compound  system  theory  remark  result
reaction Ru(tmm)(CO)3* → Ru(CO)3* + tmm* on Ru(0001) precovered with 7.5 H per nm²  1.59 nm² cell, tmm: trimethylenemethane  RPBE//rev-vdW-DF2  an adsorbed state may be short-lived; DFT didn't follow the whole path  transition-state energy relative to the adsorbed reactant 0.59 eV
HCO* → CH* + O* on Mo(110) precovered with 10.7 O/nm²  slab cell with a surface area of 1.12 nm²  optB88-vdW//rev-vdW-DF2  the same calculation in rev-vdW-DF2 missed its lab check on clean surfaces' barriers; the layer has a lower arrangement that the search missed; the barrier may be far too high, as the path may not begin at the reactant's lowest pose  transition-state energy relative to the adsorbed reactant 1.26 eV; Ea of the reverse step, with the products adsorbed apart as the reference 2.60 eV; ETS(covered) − ETS(clean), both relative to the gas phase 1.49 eV